DFT results

| Formula | System | Method | Remark | Result |
|---|---|---|---|---|
| diffusion of the pair of substitutional Cl and a vacancy on Si sites in bulk NiSi2 | - | DFT (r2SCAN) | this method missed its lab check | activation barrier for migration 1.80 eV |
| Ge(001)–GeO$_2$ interface | Ge atom (bonded to 1 O at 1.76 Å and 3 Ge at 2.52 to 2.67 Å; 1.4 Å from the defect's centre; 1.4 Å into the Ge from the interface) at an O vacancy (charge 0; 0.9 Å into the Ge from the interface) in a stack | HSE06 ΔSCF | atoms' shifts narrowly missed their lab check; one small model of the interface | ΔBE(Ge 2p) vs. the interior mean of defect-free Ge 0.53 eV |
| amorphous InGaZnO_x (In/Ga/Zn molar ratio 2/3/1) | O atom (bonded to 3 In; 3.97 Å from the defect) at an O vacancy with one H 2.9 Å away (charge -1; as H on metal; the missing O was bonded to 1 In and 2 Ga; the metals nearest to the vacant site are Ga at 1.4 Å, Ga at 1.6 Å, In at 2.2 Å, Ga at 2.8 Å and Ga at 3.5 Å) | LAK on r2SCAN geometries | such values missed their lab check; a learned potential made the glass; metals trap two of the electrons, and in HSE06 such forms are almost never as stable as charge +1 | ¹⁷O quadrupole coupling constant (C_Q) 4.88 MHz |
| amorphous phase of GeSe$_2$ | reaction Ge-Se + HBr → Ge-Br + H-Se of one molecule with one Ge-Se bond, lowest identified by screening such bonds | r2SCAN on r2SCAN+rVV10 geometries | barely checked against measurements; a learned potential made the glass; probably about 0.2 eV too low, to judge by coupled cluster on molecules | saddle-point energy (isolated molecule + pristine glass taken as zero) 0.47 eV |